Calculated properties

r2SCAN meta-GGA predicts that WFe5 (space group P4/mmm) has a computed SOC-corrected band gap of 0.00 eV.